DFT results

## V2FeNiSn2 (I-42d)
r2SCAN meta-GGA results
E_form: 0.0 eV per atom

## Mg2ZnO3 (Cmmm)
DFT-LDA results
remark: doubtful: it includes the strain energy of another functional's geometry
E_form: -2.6 eV per atom

## tetragonal MgY4In3 (No. 139)
N12 results
remark: doubtful: it includes the strain energy of another functional's geometry
E_form: -0.4 eV per atom

## monoclinic Zr3TiMo2N6 (No. 12)
r2SCAN+D3(BJ) results
E_form: -1.3 eV per atom

## monoclinic Ba3Sr3Ir3Al2Ga (No. 8)
DFT-LDA results
remark: doubtful: it includes the strain energy of another functional's geometry
E_form: -0.4 eV per atom

## tetragonal Ti6Fe2Co3Ir (No. 107)
DFT (PBEsol) results
E_form: -0.5 eV per atom

## tetragonal Co4Pt3Pd2Ni (No. 123)
HSE06 hybrid DFT results
remark: doubtful: it includes the strain energy of another functional's geometry
E_form: -0.3 eV per atom

## HfZrN2 (P321)
AM05 results
remark: doubtful: it includes the strain energy of another functional's geometry
E_form: -1.7 eV per atom

## cubic RuRhAlSi (No. 216)
PET-MAD-S 1.6 (machine-learned potential) results
E_form: -0.9 eV per atom

## tetragonal RuCo2AlC (No. 123)
PET-OMat-S (machine-learned potential) results
E_form: -0.2 eV per atom

## LiAgAl2Se4 (I-4)
PET-OMAD-S (machine-learned potential) results
E_form: -0.8 eV per atom

## orthorhombic VCr3Rh20 (No. 42)
GAM results
remark: doubtful: it includes the strain energy of another functional's geometry
E_form: 0.0 eV per atom

## tetragonal Hf3Al2 (No. 136)
r2SCAN+SOC results
remark: doubtful: it includes the strain energy of another functional's geometry
E_form: -0.4 eV per atom

## orthorhombic Ba2CdP2 (No. 36)
vdW-DF-C09 results
remark: doubtful: it includes the strain energy of another functional's geometry
E_form: -1.0 eV per atom

## hexagonal Hf6HgPb2 (No. 189)
HSE06 hybrid DFT results
E_form: -0.1 eV per atom

## WTiO4 (I-4m2)
TPSS results
remark: doubtful: it includes the strain energy of another functional's geometry
E_form: -2.4 eV per atom

## SrSiAs2O8 (C2/m)
DFT (PBEsol) results
E_form: -2.0 eV per atom

## monoclinic ScCr2Te4 (No. 12)
DFT-LDA results
remark: doubtful: it includes the strain energy of another functional's geometry
E_form: -0.4 eV per atom

## Bi2SnO5 (Cmc21)
MACE-MPA-0 (machine-learned potential) results
E_form: -1.5 eV per atom

## triclinic Cu4Hg2Si2Te7S (No. 1)
DFT (PBEsol) results
E_form: -0.1 eV per atom

## RbNa2Bi (Pmmn)
vdW-DF results
remark: doubtful: it includes the strain energy of another functional's geometry
E_form: -0.5 eV per atom

## orthorhombic V5Sn (No. 65)
DFT-LDA results
remark: doubtful: it includes the strain energy of another functional's geometry
E_form: 0.0 eV per atom

## rhombohedral Sr2AsCl (No. 166)
PET-OMat-S (machine-learned potential) results
E_form: -1.7 eV per atom

## hexagonal Mg3La3Ir2Au (No. 189)
r2SCAN+SOC results
remark: doubtful: it includes the strain energy of another functional's geometry
E_form: -0.7 eV per atom